{"compound": "P-AuBr", "system": "Se atom occupying a Br lattice site, +1.2% biaxial strain in the (001) plane, 1/16 doping", "method": "SevenNet-0+D3(BJ) (machine-learned potential)", "substitutional energy [eV]": 0.75}
{"compound": "cubic BP", "system": "Si atom occupying a P lattice site, site fraction 1/27", "method": "PBE", "substitutional energy [eV]": 1.78}